DFT results

| formula | space group | case | functional | remark | result |
|---|---|---|---|---|---|
| Ni2Al3 | P-3m1 | Cd migration by the vacancy mechanism, starting from Cd on Ni's site and a vacancy of Ni, whose lowest pair has Cd moved to Al's site, rich limits set by the pure elements or spontaneous vacancies, ignoring other compounds | optB86b-vdW on r2SCAN geometries | the same calculation in r2SCAN missed its lab check; an upper bound; diffusion in real samples may be far faster | activation energy of diffusion with equilibrium vacancies (Ni-rich) 4.02 eV; activation energy of diffusion with equilibrium vacancies (Al-rich) 2.47 eV |
| Mo2C | Pbcn, #60 | scandium diffusion via vacancies, substituting for Mo, with an Mo vacancy partner, cell setting a < c < b, rich conditions bounded by the elemental phases or by spontaneous vacancy formation, other compounds neglected | PBEsol on r2SCAN geometries | the same calculation in r2SCAN missed its lab check; diffusion in real samples may be far faster | activation energy of diffusion with equilibrium vacancies (Mo-rich) 5.64 eV; activation energy of diffusion with equilibrium vacancies (C-rich) 5.34 eV |
| ZrSi2 | Cmcm | Pt migration by the vacancy mechanism, on Zr's site, paired with a vacancy of Zr, axes c < a < b, rich limits set by the pure elements or spontaneous vacancies, ignoring other compounds | RPBE on r2SCAN geometries | the same calculation in r2SCAN missed its lab check; diffusion in real samples may be far faster | activation energy of diffusion with equilibrium vacancies (Zr-rich) 6.26 eV; activation energy of diffusion with equilibrium vacancies (Si-rich) 4.59 eV |
| Ru2Al3 | I4/mmm, #139 | zirconium diffusion via vacancies, Zr_Ru + V_Ru start, lowest-energy pair with Zr on the Al site, rich limits from the elemental phases or spontaneous vacancy formation, competing phases ignored | r²SCAN | this method missed its lab check; diffusion in real samples may be far faster | activation energy of diffusion with equilibrium vacancies (Ru-rich) 5.42 eV; activation energy of diffusion with equilibrium vacancies (Al-rich) 3.51 eV |
| VN | P-6m2 | Rh migration by the vacancy mechanism, on V's site, paired with a vacancy of V, rich limits set by the pure elements or spontaneous vacancies, ignoring other compounds | r²SCAN | this method missed its lab check; diffusion in real samples may be far faster | activation energy of diffusion with equilibrium vacancies (V-rich) 6.76 eV; activation energy of diffusion with equilibrium vacancies (N-rich) 4.05 eV |
| Ti3SiC2 | P63/mmc | Sn migration by the vacancy mechanism, on Si's site, paired with a vacancy of Si | RPBE on r2SCAN geometries | the same calculation in r2SCAN missed its lab check; diffusion in real samples may be far faster | activation energy of diffusion with equilibrium vacancies (against bulk Si) 2.76 eV |
| Os | P63/mmc, #194 | sodium diffusion via vacancies, replacing osmium, with an osmium-site vacancy as its partner | PBEsol on r2SCAN geometries | the same calculation in r2SCAN missed its lab check on differences between solutes | activation energy of diffusion with equilibrium vacancies 6.08 eV; activation energy of diffusion at a fixed vacancy concentration 2.60 eV |
| Hf | P63/mmc, #194 | tin diffusion via vacancies, replacing hafnium, with a hafnium-site vacancy as its partner | PBEsol on r2SCAN geometries | the same calculation in r2SCAN missed its lab check on differences between solutes | activation energy of diffusion with equilibrium vacancies 3.17 eV; activation energy of diffusion at a fixed vacancy concentration 0.81 eV |
| MoP | P-6m2 | Ti migration by the vacancy mechanism, on Mo's site, paired with a vacancy of Mo, rich limits set by the pure elements or spontaneous vacancies, ignoring other compounds | r²SCAN | this method missed its lab check; a structure wasn't relaxed in its final electronic state; a saddle isn't fully relaxed; diffusion in real samples may be far faster | activation energy of diffusion with equilibrium vacancies (Mo-rich) 6.27 eV; activation energy of diffusion with equilibrium vacancies (P-rich) 4.86 eV |
| Ni3Si | Pm-3m, #221 | titanium diffusion via vacancies, substitutional on the Ni site, paired with a Ni vacancy, chemical potentials limited by the elemental phases or spontaneous vacancy formation, competing compounds neglected | optB86b-vdW on r2SCAN geometries | the same calculation in r2SCAN missed its lab check; an upper bound; diffusion in real samples may be far faster | activation energy of diffusion with equilibrium vacancies (Ni-rich) 2.41 eV; activation energy of diffusion with equilibrium vacancies (Si-rich) 1.81 eV |
| Ir | Fm-3m, #225 | yttrium diffusion via vacancies, replacing iridium, with an iridium-site vacancy as its partner | RPBE on r2SCAN geometries | the same calculation in r2SCAN missed its lab check on differences between solutes | activation energy of diffusion with equilibrium vacancies 3.37 eV; activation energy of diffusion at a fixed vacancy concentration 1.89 eV |
| W2C | P-31m, #162 | magnesium diffusion via vacancies, substitutional on the W site, paired with a W vacancy, chemical potentials limited by the elemental phases or spontaneous vacancy formation, competing compounds neglected | RPBE on r2SCAN geometries | the same calculation in r2SCAN missed its lab check; diffusion in real samples may be far faster | activation energy of diffusion with equilibrium vacancies (W-rich) 4.50 eV; activation energy of diffusion with equilibrium vacancies (C-rich) 4.45 eV |
| NbSi2 | P6222, #180 | palladium diffusion via vacancies, substitutional on the Nb site, paired with a Nb vacancy, chemical potentials limited by the elemental phases or spontaneous vacancy formation, competing compounds neglected | optB86b-vdW on r2SCAN geometries | the same calculation in r2SCAN missed its lab check; an upper bound; diffusion in real samples may be far faster | activation energy of diffusion with equilibrium vacancies (Nb-rich) 8.04 eV; activation energy of diffusion with equilibrium vacancies (Si-rich) 6.44 eV |
| Ta2N | P-31m, #162 | magnesium diffusion via vacancies, substitutional on the Ta site, paired with a Ta vacancy, chemical potentials limited by the elemental phases or spontaneous vacancy formation, competing compounds neglected | PBEsol on r2SCAN geometries | the same calculation in r2SCAN missed its lab check; diffusion in real samples may be far faster | activation energy of diffusion with equilibrium vacancies (Ta-rich) 6.58 eV; activation energy of diffusion with equilibrium vacancies (N-rich) 5.00 eV |
| CoSi2 | Fm-3m, #225 | beryllium diffusion via vacancies, substitutional on the Si site, paired with a Si vacancy, chemical potentials limited by the elemental phases or spontaneous vacancy formation, competing compounds neglected | optB86b-vdW on r2SCAN geometries | the same calculation in r2SCAN missed its lab check; an upper bound; diffusion in real samples may be far faster | activation energy of diffusion with equilibrium vacancies (Co-rich) 2.99 eV; activation energy of diffusion with equilibrium vacancies (Si-rich) 3.66 eV |
| Al3Sc | Pm-3m | Re migration by the vacancy mechanism, on Al's site, paired with a vacancy of Al, rich limits set by the pure elements or spontaneous vacancies, ignoring other compounds | optB86b-vdW on r2SCAN geometries | the same calculation in r2SCAN missed its lab check; diffusion in real samples may be far faster | activation energy of diffusion with equilibrium vacancies (Al-rich) 3.70 eV; activation energy of diffusion with equilibrium vacancies (Sc-rich) 3.06 eV |
| ZrB2 | P6/mmm, #191 | yttrium diffusion via vacancies, substitutional on the Zr site, paired with a Zr vacancy, chemical potentials limited by the elemental phases or spontaneous vacancy formation, competing compounds neglected | RPBE on r2SCAN geometries | the same calculation in r2SCAN missed its lab check; may not be converged with the cell's size; diffusion in real samples may be far faster | activation energy of diffusion with equilibrium vacancies (Zr-rich) 10.95 eV; activation energy of diffusion with equilibrium vacancies (B-rich) 7.97 eV |
| Ti5Si3 | P63/mcm | Ca migration by the vacancy mechanism, on Ti's site, paired with a vacancy of Ti, rich limits set by the pure elements or spontaneous vacancies, ignoring other compounds | RPBE on r2SCAN geometries | the same calculation in r2SCAN missed its lab check; an upper bound; diffusion in real samples may be far faster | activation energy of diffusion with equilibrium vacancies (Ti-rich) 5.18 eV; activation energy of diffusion with equilibrium vacancies (Si-rich) 3.98 eV |
| NbN | P-6m2, #187 | iridium diffusion via vacancies, substitutional on the N site, paired with a N vacancy, chemical potentials limited by the elemental phases or spontaneous vacancy formation, competing compounds neglected | r²SCAN | this method missed its lab check; diffusion in real samples may be far faster | activation energy of diffusion with equilibrium vacancies (Nb-rich) 4.39 eV; activation energy of diffusion with equilibrium vacancies (N-rich) 7.05 eV |
| Nb | Im-3m, #229 | rhodium diffusion via vacancies, replacing niobium, with a niobium-site vacancy as its partner | PBEsol on r2SCAN geometries | the same calculation in r2SCAN missed its lab check on differences between solutes | activation energy of diffusion with equilibrium vacancies 4.25 eV; activation energy of diffusion at a fixed vacancy concentration 1.39 eV |
| TiSi | Pnma, #62 | gold diffusion via vacancies, on the Ti site, paired with a V_Ti, axes b < c < a, rich limits from the pure elements or spontaneous vacancy formation, competing phases ignored | RPBE on r2SCAN geometries | the same calculation in r2SCAN missed its lab check; diffusion in real samples may be far faster | activation energy of diffusion with equilibrium vacancies (Ti-rich) 5.69 eV; activation energy of diffusion with equilibrium vacancies (Si-rich) 4.21 eV |
| Mo3Si | Pm-3n, #223 | tungsten diffusion via vacancies, substitutional on the Mo site, paired with a Mo vacancy, chemical potentials limited by the elemental phases or spontaneous vacancy formation, competing compounds neglected | optB86b-vdW on r2SCAN geometries | the same calculation in r2SCAN missed its lab check; an upper bound; diffusion in real samples may be far faster | activation energy of diffusion with equilibrium vacancies (Mo-rich) 5.20 eV; activation energy of diffusion with equilibrium vacancies (Si-rich) 4.79 eV |
| OsAl | Pm-3m, #221 | titanium diffusion via vacancies, substitutional on the Al site, paired with an Al vacancy, chemical potentials limited by the elemental phases or spontaneous vacancy formation, competing compounds neglected | PBEsol on r2SCAN geometries | the same calculation in r2SCAN missed its lab check; diffusion in real samples may be far faster | activation energy of diffusion with equilibrium vacancies (Os-rich) 6.70 eV; activation energy of diffusion with equilibrium vacancies (Al-rich) 7.41 eV |
| RuSi | Pm-3m, #221 | gold diffusion via vacancies, substitutional on the Ru site, paired with a Ru vacancy, chemical potentials limited by the elemental phases or spontaneous vacancy formation, competing compounds neglected | RPBE on r2SCAN geometries | the same calculation in r2SCAN missed its lab check; may not be converged with the cell's size; an upper bound; diffusion in real samples may be far faster | activation energy of diffusion with equilibrium vacancies (Ru-rich) 4.20 eV; activation energy of diffusion with equilibrium vacancies (Si-rich) 3.73 eV |
| HfN | Fm-3m | In migration by the vacancy mechanism, on N's site, paired with a vacancy of N, rich limits set by the pure elements or spontaneous vacancies, ignoring other compounds | optB86b-vdW on r2SCAN geometries | the same calculation in r2SCAN missed its lab check; diffusion in real samples may be far faster | activation energy of diffusion with equilibrium vacancies (Hf-rich) 2.90 eV; activation energy of diffusion with equilibrium vacancies (N-rich) 4.56 eV |
| Mo3Al | Pm-3n | Sn migration by the vacancy mechanism, on Mo's site, paired with a vacancy of Mo, rich limits set by the pure elements or spontaneous vacancies, ignoring other compounds | r²SCAN | this method missed its lab check; an upper bound; diffusion in real samples may be far faster | activation energy of diffusion with equilibrium vacancies (Mo-rich) 5.86 eV; activation energy of diffusion with equilibrium vacancies (Al-rich) 5.52 eV |
| Ta2C | P-3m1, #164 | indium diffusion via vacancies, substitutional on the Ta site, paired with a Ta vacancy, chemical potentials limited by the elemental phases or spontaneous vacancy formation, competing compounds neglected | RPBE on r2SCAN geometries | the same calculation in r2SCAN missed its lab check; diffusion in real samples may be far faster | activation energy of diffusion with equilibrium vacancies (Ta-rich) 8.04 eV; activation energy of diffusion with equilibrium vacancies (C-rich) 7.05 eV |
| HfC | Fm-3m, #225 | gold diffusion via vacancies, substitutional on the C site, paired with a C vacancy, chemical potentials limited by the elemental phases or spontaneous vacancy formation, competing compounds neglected | PBEsol on r2SCAN geometries | the same calculation in r2SCAN missed its lab check; diffusion in real samples may be far faster | activation energy of diffusion with equilibrium vacancies (Hf-rich) 3.62 eV; activation energy of diffusion with equilibrium vacancies (C-rich) 4.84 eV |
| TiSi2 | Cmcm, #63 | cobalt diffusion via vacancies, substituting for Ti, with an Ti vacancy partner, cell setting a < c < b, rich conditions bounded by the elemental phases or by spontaneous vacancy formation, other compounds neglected | r²SCAN | this method missed its lab check; an upper bound; a lower path may be missing; diffusion in real samples may be far faster | activation energy of diffusion with equilibrium vacancies (Ti-rich) 6.41 eV; activation energy of diffusion with equilibrium vacancies (Si-rich) 5.00 eV |
| ZrN | Fm-3m, #225 | calcium diffusion via vacancies, substitutional on the Zr site, paired with a Zr vacancy, chemical potentials limited by the elemental phases or spontaneous vacancy formation, competing compounds neglected | RPBE on r2SCAN geometries | the same calculation in r2SCAN missed its lab check; diffusion in real samples may be far faster | activation energy of diffusion with equilibrium vacancies (Zr-rich) 6.09 eV; activation energy of diffusion with equilibrium vacancies (N-rich) 4.12 eV |
| RhSi | Pnma, #62 | calcium diffusion via vacancies, substitutional on the Si site, paired with a Si vacancy, b < a < c setting, chemical potentials limited by the elemental phases or spontaneous vacancy formation, competing compounds neglected | r²SCAN | this method missed its lab check; an upper bound; diffusion in real samples may be far faster | activation energy of diffusion with equilibrium vacancies (Rh-rich) 2.09 eV; activation energy of diffusion with equilibrium vacancies (Si-rich) 3.78 eV |
| Ti2AlN | P63/mmc, #194 | bismuth diffusion via vacancies, replacing aluminum, with an aluminum-site vacancy as its partner | PBEsol on r2SCAN geometries | the same calculation in r2SCAN missed its lab check; diffusion in real samples may be far faster | activation energy of diffusion with equilibrium vacancies (against bulk Al) 3.49 eV |